HSE06 gives a (100)-oriented ordered AlSb0.125As0.875 surface (F-43m, #216) (outermost layer half a layer of Al, subsurface 4 As, from the bulk band edges) an ionization potential (IP) of 5.70 eV.
HSE06 gives a (011)-oriented Ba2Ca(HPO4)2(H2PO4)2 surface (P21/c, #14) (outermost layer H (out of BaHO2), subsurface BaO2 (out of BaHO2) and HO, from the bulk band edges) an ionization potential (IP) of 7.50 eV.